We ran r2SCAN meta-GGA on IrCoNiSi₆ [Imm2, orthorhombic] and found that its density of states within about 0.2 eV of the Fermi energy is 0.235 states/eV per atom.
We ran HSE06 hybrid DFT on Cr7Ge [Pm-3] and found that its density of states within about 0.2 eV of the Fermi energy is 0.436 states/eV per atom, its G_Hill is 113.5 GPa, its polycrystalline Young's modulus (Hill) is 299.1 GPa, its elastic stiffness constant C11 is 556.9 GPa, its elastic stiffness constant C12 is 130.4 GPa and its elastic stiffness constant C44 is 72.34 GPa.
We ran DFT (PBEsol) on V₅Te₄ [I4/m, tetragonal] (pressure: 3 GPa) and found that its density of states within about 0.2 eV of the Fermi energy is 0.667 states/eV per atom, its spin polarization around the Fermi energy is 1.10 % and its maximum atom-resolved spin moment is 0.065 Bohr magnetons.
When LaNiSb [P63/mmc] (+1.2% biaxial strain in the (10-10) plane) is calculated with WC, the density of states within about 0.2 eV of the Fermi energy is 0.553 states/eV per atom.
We ran mBEEF on La₃RhCd₃Sn₂ [P6̄2m, hexagonal] and found that its density of states within about 0.2 eV of the Fermi energy is 0.455 states/eV per atom.
We ran DFT (PBEsol) on V2ZnO [Cmcm] and found that its density of states within about 0.2 eV of the Fermi energy is 0.576 states/eV per atom.
We ran MS-B86bl on Ta₃Ag [Pm3̄n, cubic] and found that its density of states within about 0.2 eV of the Fermi energy is 1.476 states/eV per atom.
When IrCo₅Ag₂ [Amm2, orthorhombic] is calculated with HSE06 hybrid DFT, the density of states within about 0.2 eV of the Fermi energy is 0.274 states/eV per atom, the spin polarization around the Fermi energy is -35.32 % and the maximum atom-resolved spin moment is 2.274 Bohr magnetons.